Calculated properties

Ti8Cr (I4/mmm) / HSE06 / ΔHf 0.26 eV per atom
C10H10Br4N2Zn (P21/c), on the lattice of C10H10Cl4N2Zn / r2SCAN+D3(BJ) / mean nearest-neighbor separation 1.329 angstrom / average distance from the Br site to the atoms in its nearest-neighbour shell 2.465 angstrom
Nb6AgHg3 (Amm2) / HSE06 / calculated electronic band gap 0.00 eV
NaLiMgZrSe4 (P2/m), -1.5% uniaxial strain along [100] / HSE06 / average volume per atom 21.7 Å³ per atom
GdNiPb2 (P4/nmm), on the lattice of GdNiSb2 / r²SCAN / net magnetization 1.81 μB per atom
CaF2-type NiSi2, +1.5% biaxial strain in the (001) plane / PBEsol / lowest zone-center optical phonon frequency (negative if imaginary) 301.0 cm-1
Ba2CPNIBr (Pm) / MACE-MPA-0 (machine-learned potential) / average volume per atom 33.1 Å³ per atom
Sr4ZnCdSi4O2S12 (P-4), +1% uniaxial strain along [100] / PBEsol / calculated electronic band gap 3.12 eV
FeCo2Ni2 (R3m), -0.75% biaxial strain in the (0001) plane / MEAM (force field) / average volume per atom 11.1 Å³ per atom
TiIrNi2Ge2 (P4mm) / r²SCAN / calculated electronic band gap 0.00 eV
BaAgCu2 (R-3m) / PBEsol / density of states N(E) averaged over approximately EF ± 0.2 eV 0.449 states/eV per atom / mean Fermi speed 5.180 10⁵ m/s
RhAl2 (Fm-3m) / PET-MAD-S 1.6 (machine-learned potential) / longitudinal wave speed cL in a polycrystal 5.513 km/s / polycrystalline transverse sound velocity 2.415 km/s / Debye temperature ΘD from the average sound velocity 317.7 K